Simulation summary

RhCo3N [Pm-3m] by r²SCAN => mean density of states in a window of roughly ±0.4 eV centred on EF 0.864 states/eV per atom, spin polarization near the Fermi level -79.07 %, largest on-site spin moment 1.831 Bohr magnetons